- rock-salt PbSe (Fm-3m), +1.6% uniaxial strain along [110]: PET-MAD-S 1.6 (machine-learned potential) strain-induced change in total energy 1.012 meV/atom, uniaxial tensile stress (negative in compression) 0.671 GPa
- corundum-type Ti2O3, biaxially strained by +1% in the (10-10) plane: MACE-MPA-0 (machine-learned potential) strain-induced change in total energy 1.327 meV/atom, direction-averaged in-plane stress σ_ip (positive for tension) 2.103 GPa
- LiHgP (F-43m, cubic), biaxially strained by +3% in the (111) plane: PBE+D3(BJ) strain-induced change in total energy 12.02 meV/atom, direction-averaged in-plane stress σ_ip (positive for tension) 3.275 GPa
- Pb2TiSnO6 (P4mm, tetragonal), +2% biaxial strain parallel to (001), zero out-of-plane strain: GGA-PBEsol strain-induced change in total energy 10.19 meV/atom, direction-averaged in-plane stress σ_ip (positive for tension) 6.325 GPa
- Ti4AlN3 (P63/mmc), +1% biaxial strain in the (0001) plane: GGA-PBEsol strain-induced change in total energy 3.186 meV/atom, direction-averaged in-plane stress σ_ip (positive for tension) 4.673 GPa
- perovskite KTaO3, biaxially strained by -0.8% in the (001) plane: MACE-MPA-0 (machine-learned potential) strain-induced change in total energy 2.254 meV/atom, direction-averaged in-plane stress σ_ip (positive for tension) -3.518 GPa
- TaNb3C2N2 (Pmm2, orthorhombic), biaxially strained by +1.5% in the (001) plane: PET-OMAD-S (machine-learned potential) strain-induced change in total energy 9.374 meV/atom, direction-averaged in-plane stress σ_ip (positive for tension) 8.960 GPa
- beta-quartz SiO2, ε_[0001] = +1%, uniaxial: rigid-ion Morse (force field) strain-induced change in total energy 0.455 meV/atom, uniaxial tensile stress (negative in compression) 1.066 GPa
- BN (P-6m2, hexagonal), ε_[11-20] = +3%, uniaxial: DFT-LDA strain-induced change in total energy 19.39 meV/atom, uniaxial tensile stress (negative in compression) 24.85 GPa
- Ga3PAs2 (P3m1, trigonal), applied [0001]–[1-100] shear of +0.75%: CHGNet 0.3.0 (machine-learned potential) strain-induced change in total energy 0.005 meV/atom, shearing stress 0.028 GPa
- InAl3N4 (Cm), +1% uniaxial strain along [001]: GGA-PBEsol strain-induced change in total energy 0.877 meV/atom, uniaxial tensile stress (negative in compression) 2.517 GPa
- Li2TaNbO6 (R3, rhombohedral), biaxially strained by +2.4% in the (0001) plane: PET-MAD-S 1.6 (machine-learned potential) strain-induced change in total energy 12.70 meV/atom, direction-averaged in-plane stress σ_ip (positive for tension) 7.447 GPa
- Zn2AsI (R3m, rhombohedral), biaxially strained by +2% in the (0001) plane: GGA-PBEsol strain-induced change in total energy 7.090 meV/atom, direction-averaged in-plane stress σ_ip (positive for tension) 2.136 GPa
- ZrO2 (P42/nmc), +0.75% uniaxial strain along [110]: PET-OMAD-S (machine-learned potential) strain-induced change in total energy 0.788 meV/atom, uniaxial tensile stress (negative in compression) 3.029 GPa
- TlTaS3 (Pnma, orthorhombic), under uniaxial strain of +2.25% in the [100] direction, other dimensions fixed: r²SCAN strain-induced change in total energy 1.213 meV/atom, uniaxial tensile stress (negative in compression) 0.794 GPa
- Zn3SSeTe (P3m1, trigonal), biaxially strained by -0.5% in the (0001) plane: MACE-MPA-0 (machine-learned potential) strain-induced change in total energy 0.393 meV/atom, direction-averaged in-plane stress σ_ip (positive for tension) -0.519 GPa
- Pt2CuAl (P4/mmm, tetragonal), biaxially strained by -0.5% in the (100) plane: PET-MAD-S 1.6 (machine-learned potential) strain-induced change in total energy 0.618 meV/atom, direction-averaged in-plane stress σ_ip (positive for tension) -1.430 GPa
- Al12As9SbP2 (Pm, monoclinic), biaxially strained by +1.2% in the (010) plane: CHGNet 0.3.0 (machine-learned potential) strain-induced change in total energy 1.015 meV/atom, direction-averaged in-plane stress σ_ip (positive for tension) 0.593 GPa
- ε-TaN (P-62m, hexagonal), biaxially strained by +1% in the (0001) plane: GGA-PBEsol strain-induced change in total energy 4.740 meV/atom, direction-averaged in-plane stress σ_ip (positive for tension) 6.822 GPa
- InBAsP (Pmn21, orthorhombic), biaxially strained by -0.8% in the (001) plane: PET-OMAD-S+D3(BJ) (machine-learned potential) strain-induced change in total energy 1.135 meV/atom, direction-averaged in-plane stress σ_ip (positive for tension) -1.257 GPa
- ordered Hf0.75Zr0.25 (Pmm2, orthorhombic), biaxially strained by -1.2% in the (010) plane: PET-OMat-S (machine-learned potential) strain-induced change in total energy 4.165 meV/atom, direction-averaged in-plane stress σ_ip (positive for tension) -2.463 GPa
- K2TaNbO6 (P4/mmm, tetragonal), +1% biaxial strain parallel to (110), zero out-of-plane strain: PET-MAD-S 1.6 (machine-learned potential) strain-induced change in total energy 3.191 meV/atom, direction-averaged in-plane stress σ_ip (positive for tension) 3.952 GPa
- MgSnSi2O7 (C2, monoclinic), applied [001]–[010] shear of +1.12%: rigid-ion Morse (force field) strain-induced change in total energy 0.339 meV/atom, shearing stress 0.976 GPa
- HfTi3O8 (Cm), -1.2% biaxial strain in the (010) plane: GFN1-xTB (tight binding) strain-induced change in total energy 1.961 meV/atom, direction-averaged in-plane stress σ_ip (positive for tension) -2.462 GPa